DFT results

formula	case	theory	remark	result
amorphous Al2O3 with 7.2 OH/nm²	reaction CH3S* + H* → MeSH at a full inhibitor layer of methanethiol (bound by MeSH + OH* → CH3S* + H2O; 4.5 per nm²), 1.11 nm² supercell	transition-state theory on ωB97M-V//r2SCAN+rVV10	r2SCAN+rVV10 missed its lab check on layers' densities and losses; an unconfirmed saddle; one patch of a glass that a learned potential made; the slab has a lower form; with estimated vibrations	forward Arrhenius activation energy at 250 °C 1.11 eV; log10 of the forward rate coefficient in s⁻¹ at 250 °C 2.8; base-10 logarithm of the reverse rate coefficient in s⁻¹ at 250 °C 10.0
amorphous SiO2 with 4.1 OH per nm²	reaction C5H9O2* + H* → tBuCOOH at a full inhibitor layer of pivalic acid (bound by tBuCOOH + OH* → C5H9O2* + H2O; 2.8 per nm²), 1.45 nm² cell	transition-state theory on optB88-vdW//r2SCAN+rVV10	r2SCAN+rVV10 missed its lab check on layers' densities and losses; an approximate top, which may be no true saddle; an unconfirmed saddle; one patch of a glass that a learned potential made; the saddle covers only part of the step; the slab has a lower form; with estimated vibrations	forward Arrhenius activation energy at 250 °C 1.07 eV; log10 of the forward rate coefficient in s⁻¹ at 250 °C 2.9; base-10 logarithm of the reverse rate coefficient in s⁻¹ at 250 °C 11.3
amorphous HfO2 with 6.7 OH/nm²	reaction C6H12BO3* + H* → C6H13BO3 at a full inhibitor layer of pinacolborane (bound by HBpin + H* → BC6H12O2* + H2; 3.3 per nm²), 1.19 nm² supercell	transition-state theory on rev-vdW-DF2//r2SCAN+rVV10	r2SCAN+rVV10 missed its lab check on layers' densities and losses; one patch of a glass that a learned potential made	forward Arrhenius activation energy at 250 °C 1.12 eV; log10 of the forward rate coefficient in s⁻¹ at 250 °C 2.1; base-10 logarithm of the reverse rate coefficient in s⁻¹ at 250 °C 9.8; Ea for desorption of the gaseous product (Arrhenius, 250 °C) 1.14 eV; common logarithm of k_des in s⁻¹ for the volatile product at 250 °C 7.7
a-Si3N4 with an areal density of 4.3 per nm² for NH2 and 4.3 per nm² for NH	reaction C2F3O2* + H* → CHF3 + CO2* at a full inhibitor layer of CF3COOH (bound by CF3COOH + NH2* → C2O2F3* + NH3; 3.4 per nm²), 1.16 nm² supercell	transition-state theory on rev-vdW-DF2//r2SCAN+rVV10	r2SCAN+rVV10 missed its lab check on layers' densities and losses; its edge-sharing tetrahedra may be unusually reactive; one patch of a glass that a learned potential made; the slab has a lower form	forward Arrhenius activation energy at 250 °C 2.67 eV; log10 of the forward rate coefficient in s⁻¹ at 250 °C -12.0; base-10 logarithm of the reverse rate coefficient in s⁻¹ at 250 °C -16.1; Ea for desorption of the gaseous product (Arrhenius, 250 °C) 0.29 eV; common logarithm of k_des in s⁻¹ for the volatile product at 250 °C 12.6
clean (110) facet of Mo	reaction C4H9S* → C4H9* + S* at a full inhibitor layer of butanethiol (bound by BuSH → C4H9S* + ½ H2; 5.9 per nm²), 1.54 nm² supercell	transition-state theory on optB88-vdW//r2SCAN+rVV10	r2SCAN+rVV10 missed its lab check on layers' densities and losses; a structure isn't fully relaxed	forward Arrhenius activation energy at 250 °C 0.74 eV; log10 of the forward rate coefficient in s⁻¹ at 250 °C 6.1; log10 of the forward rate per site in s⁻¹ at 250 °C, ignoring the reverse reaction 6.1